Calculated properties

Crystal & Space group & Theory & Computed band gap [eV] & measured \\
\hline
NbLiO$_{3}$ & P6$_{3}$ & PBE0@PBE & 5.81 & NbLiO3 (R3c): optical gap 3.72 eV (single crystal, undoped) \\
MgHgSe2 & P3m1 & DFT-PBE & 0.33 & - \\